Computed values

| Formula | Case | Theory | Remark | Result |
|---|---|---|---|---|
| HCHO adsorbed on Si(111), with one H on each top Si atom | coverage 0.87 per nm², intact | ωB97M-V//r2SCAN+rVV10 | not checked against measurements | E_slab+ads − E_slab − E_ads,free -0.16 eV |
| TaF5 adsorbed on hydroxylated α-Al2O3(0001), with 15.3 bridging OH per nm² | coverage 0.73 per nm², intact | rev-vdW-DF2//r2SCAN+rVV10 | not checked against measurements; counts from the monomer, though the vapour can be largely dimers; a bond of the surface opens | E_slab+ads − E_slab − E_ads,free -1.73 eV |
| Ni(iPr-dad)2 adsorbed on Al/Ni-terminated NiAl(110) precovered with 12.2 Al per nm² | 1.64 nm² cell, iPr-dad: 1,4-diisopropyl-1,4-diazabutadiene | optB88-vdW//rev-vdW-DF2 | the same calculation in rev-vdW-DF2 missed its lab check on clean surfaces | chemisorption or physisorption energy (negative if bound) -1.37 eV |
| O3 on a GaN(0001) slab with OH on three out of four top Ga atoms and H2O on the others | coverage 0.95 × 10¹⁴ cm⁻², molecular state | RPBE-D3//r2SCAN+rVV10 | not checked against measurements; the slab has an unscreened polarization field; the surface is metastable, as it has a lower form | E_slab+ads − E_slab − E_ads,free -0.21 eV |
| HfCp(NMe2)3 adsorbed on chlorinated rutile TiO2(110), with 2.6 terminal Cl and 2.6 bridging Cl per nm² | coverage 0.87 × 10¹⁴ cm⁻², molecular state | r2SCAN+rVV10 | not checked against measurements; the gap nearly closes, so it's sensitive to the cell and method; depends on the slab's thickness | E_slab+ads − E_slab − E_ads,free -1.34 eV |
| adsorbed SiCl4 on an isolated S-deficient MoS2 monolayer, one out of every 16 upper-face S atoms being absent | coverage 0.72 × 10¹⁴ cm⁻², molecular state | rev-vdW-DF2//r2SCAN+rVV10 | not checked against measurements | E_slab+ads − E_slab − E_ads,free -0.41 eV |
| SiCl4 adsorbate on a bare β-Ga2O3(010) slab | coverage 0.73 × 10¹⁴ cm⁻², molecular state | rev-vdW-DF2//r2SCAN+rVV10 | not checked against measurements; the surface is metastable, as it has a lower form; at best metastable, as a reacted form is lower in r2SCAN+rVV10 | E_slab+ads − E_slab − E_ads,free -1.81 eV |
| HCN on Ni/Si-terminated NiSi(111) | - | optB88-vdW//rev-vdW-DF2 | the same calculation in rev-vdW-DF2 missed its lab check | chemisorption or physisorption energy (negative if bound) -2.06 eV; ΔEf (vs. CH4(g), NH3(g), H2(g)) 1.03 eV |
| HBr/amorphous SiO2 adsorption system, dried surface with strained, exposed silicon and 1.4 free OH per nm² | coverage 0.69 × 10¹⁴ cm⁻², molecular state | rev-vdW-DF2//r2SCAN+rVV10 | the same calculation in r2SCAN+rVV10 missed its lab check; one small patch, and a learned potential made the glass; the surface is metastable, as it has a lower form | E_slab+ads − E_slab − E_ads,free -0.40 eV |
| RuOF adsorbed on Ru(0001) already carrying 7.9 O adatoms per square nanometre | A = 1.02 nm² | rev-vdW-DF2 | this method missed its lab check on clean surfaces | chemisorption or physisorption energy (negative if bound) -3.78 eV; weakening of adsorption relative to the clean surface (positive if weaker) 1.19 eV |
| BuNH2 adsorbed on bare Cu2O(111) | coverage 0.81 per nm², intact | ωB97M-V//r2SCAN+rVV10 | - | E_slab+ads − E_slab − E_ads,free -2.22 eV |
| EtOH adsorbed on bare monoclinic HfO2(001) | coverage 0.95 × 10¹⁴ cm⁻², molecular state | RPA+rSE@PBEsol//r2SCAN+rVV10 | not checked against measurements; the surface is metastable, as it has a lower form; at best metastable, as a reacted form is lower in r2SCAN+rVV10 | E_slab+ads − E_slab − E_ads,free -1.90 eV |
| NH3/ε-TaN(10-11) (N-terminated surface) | - | r2SCAN+rVV10//rev-vdW-DF2 | the same calculation in rev-vdW-DF2 missed its lab check | chemisorption or physisorption energy (negative if bound) -1.84 eV |
| BuSH adsorbed on bare Co(0001) | coverage 1.19 × 10¹⁴ cm⁻², molecular state | vdW-DF2 | the same calculation in r2SCAN+rVV10 missed its lab check; at best metastable, as a reacted form is lower in r2SCAN+rVV10 | E_slab+ads − E_slab − E_ads,free -0.78 eV |
| CH2CHOH adsorbed on Ni(111) | - | rev-vdW-DF2 | this method missed its lab check | chemisorption or physisorption energy (negative if bound) -1.07 eV; ΔEf (vs. CH4(g), H2O(g), H2(g)) 1.88 eV |
| MoF6 adsorbed on bare rutile SnO2(110) | coverage 0.78 per nm², intact | HSE06-D3//r2SCAN+rVV10 | not checked against measurements; the gap nearly closes, so it's sensitive to the cell and method; depends on the slab's thickness; at best metastable, as a reacted form is lower in r2SCAN+rVV10 | E_slab+ads − E_slab − E_ads,free -0.87 eV |
| CoCp(CO)2 adsorbed on Co/Si-terminated CoSi2(110) | - | RPBE//rev-vdW-DF2 | the same calculation in rev-vdW-DF2 missed its lab check | chemisorption or physisorption energy (negative if bound) -0.28 eV; energy of formation from Co(s), CH4(g), H2O(g) and H2(g) 10.17 eV |
| hexafluoroacetylacetone (enol) adsorbed on TiN(111), with a full layer of O in the places of the next N, and H on one O in three | coverage 1.08 × 10¹⁴ cm⁻², molecular state | rev-vdW-DF2 | not checked against measurements; an idealized termination; a bond of the surface opens | E_slab+ads − E_slab − E_ads,free -0.88 eV |
| SiF4 adsorbate on a substrate-free WSe2 monolayer | coverage 0.66 × 10¹⁴ cm⁻², molecular state | r2SCAN+rVV10 | not checked against measurements | E_slab+ads − E_slab − E_ads,free -0.25 eV |
| Si-terminated C49-TiSi2(021) slab (cell edges a < c < b) with adsorbed TiCl3 | - | r2SCAN+rVV10//rev-vdW-DF2 | the same calculation in rev-vdW-DF2 missed its lab check; the surface itself rearranges | chemisorption or physisorption energy (negative if bound) -2.42 eV; formation energy relative to Ti(s), HCl(g) and H2(g) -5.45 eV |
| Al(CH3)3 on Ge(111) with every top-layer Ge atom capped by one H | coverage 0.80 × 10¹⁴ cm⁻², molecular state | RPBE-D3//r2SCAN+rVV10 | not checked against measurements; counts from the monomer, though the vapour can be largely dimers | E_slab+ads − E_slab − E_ads,free -0.45 eV |
| HBr adsorption complex on clean Al(111) | coverage 0.91 × 10¹⁴ cm⁻², molecular state | r2SCAN+rVV10 | this method missed its lab check; at best metastable, as a reacted form is lower in r2SCAN+rVV10 | E_slab+ads − E_slab − E_ads,free -0.23 eV |
| AlH2F adsorbed on Al-terminated γ-TiAl(110) | - | RPBE//rev-vdW-DF2 | the same calculation in rev-vdW-DF2 missed its lab check; a bond is so stretched that an adsorbate may be little more than its pieces | chemisorption or physisorption energy (negative if bound) -1.54 eV; formation energy relative to Al(s), HF(g) and H2(g) -1.96 eV |
| WCl5 adsorption complex on clean Cu(111) | coverage 1.14 × 10¹⁴ cm⁻², molecular state | vdW-DF2 | the same calculation in r2SCAN+rVV10 missed its lab check | E_slab+ads − E_slab − E_ads,free -0.94 eV |